rev-vdW-DF2 run on Q³ α-cristobalite SiO2(101) surface (4.9 SiOH nm⁻²), band of the bend of CH bonded to two C and Hf (mixed with the Si-O stretch of OH bonded to Si; the 5th highest in wavenumber of 6 such; 2 modes per cell) at the reacting site after the step O-H* + HfCp(NMe2)3 → O-Hf(C5H5)(NMe2)2* + HNMe2, cell area 1.6 nm² (remark: not checked against measurements; the product may have lower forms) finished: IR intensity per cell from the dynamic dipole normal to the surface = 35 km/mol
PBEsol run on otherwise Cl-passivated Si(001)-(2×1) surface, band of the antisymmetric As-Cl stretch of Cl bonded to As (one mode per cell) at the reacting site after the step AsCl3(g) → AsCl2* + Cl* (at the two atoms of one dimer (bare Si and bare Si)), cell area 2.4 nm² (remark: not checked against measurements; the product may have lower forms; rough, from few k-points) finished: I_IR per cell (in-plane, x + y) = 110 km/mol
rev-vdW-DF2 run on β-Si3N4(0001) with 6.0 NH2 and 6.0 NH per nm², band of the antisymmetric deformation of CH3 bonded to Si (4 modes per cell) at the reacting site after the step N-H* + SiMe3Cl → N-SiMe2Cl* + CH4, 1.5 nm² cell (remark: not checked against measurements; the product may have lower forms) finished: IR intensity per cell from the dynamic dipole normal to the surface = 6.2 km/mol